{"formula": "rhombohedral BaAl₂B₂O₇", "sg": "R32, #155", "xc": "DFT-r2SCAN", "volume [Å^3/atom]": 14.9}
{"formula": "CaAu2Al", "sg": "R-3m", "case": "Zr substituting for Ca, 1 in 8", "xc": "DFT-r2SCAN", "energy of substitution [eV]": 1.15}
{"formula": "tetragonal SrTiNiAs₂", "sg": "I-4m2, #119", "xc": "DFT-r2SCAN", "average DOS within approximately ±0.2 eV of the Fermi level [states/eV per atom]": 0.181}
{"formula": "orthorhombic SrCd₂ (110)", "sg": "Imma, #74", "case": "thickness t = 6.4 Å", "xc": "WC", "average DOS within approximately ±0.2 eV of the Fermi level [states/eV per atom]": 0.687}
{"formula": "monoclinic Pt₂ZnSi₂", "sg": "C2/m, #12", "xc": "DFT-r2SCAN", "formation enthalpy [eV atom⁻¹]": -0.54}
{"formula": "cubic TiRuRhIn (110)", "sg": "F-43m, #216", "case": "thickness t = 4.4 Å", "xc": "DFT-HSE06", "remark": "doubtful: it includes the strain energy of another functional's geometry", "surface energy σ [J/m²]": 1.93}
{"formula": "tetragonal KMoPO₅Cl (100)", "sg": "P4/nmm, #129", "case": "thickness t = 6.4 Å", "xc": "r²SCAN+SOC", "largest atomic spin magnetic moment [μB]": 0.873, "largest magnitude of the atomic orbital moment μL [μB]": 0.023}
{"formula": "tetragonal ordered Hf₀.₂Ti₀.₈N (110)", "sg": "I4/mmm, #139", "case": "thickness t = 6.4 Å", "xc": "DFT-PBEsol", "average DOS within approximately ±0.2 eV of the Fermi level [states/eV per atom]": 0.395}